Pd5S2 (space group C2/c), (31-1) surface; RPBE; surface energy per unit area 0.32 J/m²
Ta2MoHg (space group P4/nmm, tetragonal), (001)-oriented surface; PBEsol; surface energy per unit area 0.66 J/m²